| formula | space group | method | remark | ΔH_mix relative to Sc₃BiS₆ (P21/m) and Sc₃BiSe₆ (P21/m) [meV atom⁻¹] |
|---|---|---|---|---|
| Sc3BiSeS5 | P21/m | r2SCANh | doubtful: it includes the strain energy of another functional's geometry | 0.297 |
| Sc₃BiSe₄S₂ | P2₁/m, #11 | SCAN | doubtful: it includes the strain energy of another functional's geometry | 9.404 |